First-principles data

* transition state 2 for oxidative attack of aqueous HO2⁻ on the Si-Ge bond of the SiGe model cluster Si(GeH3)(OH)F-GeH3, 3 further explicit waters, etchant at 1 mol/L, multistep oxidation; at this point: Si-Ge breaks: ωB97M-V/SMD//B3LYP-D4 bond order (Wiberg) of the Si–Ge linkage to the departing fragment 0.17, central Si atomic charge (IAO) 1.54 e, intrinsic atomic orbital (IAO) charge of the departing germanium -0.38 e
* the first transition state in the aqueous oxidation of the Si-Ge bond of Si(GeH3)(OH)F-GeH3 (a cluster model of SiGe) by H2O2, 3 further explicit waters, etchant at 1 mol/L, multistep oxidation; at this point: Si-O forms and H transfer: ωB97M-V/SMD//B3LYP-D4 bond order (Wiberg) of the Si–Ge linkage to the departing fragment 0.90, central Si atomic charge (IAO) 1.17 e, intrinsic atomic orbital (IAO) charge of the departing germanium 0.16 e, Si-O Wiberg bond order (forming bond) 0.36
* the first intermediate in the aqueous cleavage of the Si-Ge bond of SiH2(OH)-GeH3 (a cluster model of SiGe) by water (helped by NH3), 3 further explicit waters, etchant at 1 mol/L, associative path; at this point: adduct: ωB97M-V/SMD//B3LYP-D4 bond order (Wiberg) of the Si–Ge linkage to the departing fragment 0.91, central Si atomic charge (IAO) 0.93 e, intrinsic atomic orbital (IAO) charge of the departing germanium 0.10 e
* second intermediate (Int2) for HF2⁻ attack on Si(OH)F2-GeH3 (a cluster representing SiGe) leading to Si–Ge bond rupture in water, 3 further explicit waters, etchant at 1 mol/L, associative path; at this point: adduct: ωB97M-V/SMD//B3LYP-D4 bond order (Wiberg) of the Si–Ge linkage to the departing fragment 0.77, central Si atomic charge (IAO) 1.73 e, intrinsic atomic orbital (IAO) charge of the departing germanium 0.01 e